{"formula": "α-Al2O3", "sg": "R-3c", "case": "Si on Al's site next to interstitial O, charge -1, C1 symmetry", "xc": "DFT (r2SCAN)", "average distance between the defect Si and its 3 neighbouring O atoms in a supercell of 80 lattice sites sampled at a single k-point [Å]": 1.721, "average distance between the defect O and its 3 neighbouring Al atoms in a supercell of 80 lattice sites sampled at a single k-point [Å]": 1.895, "total spin moment m_spin [Bohr magnetons]": 0}